Calculated properties

At the DFT (PBE) level, Ta2SiGe (Pmm2) shows a lowest Γ-point phonon frequency excluding acoustic modes (imaginary reported as negative) of 122.0 cm^-1.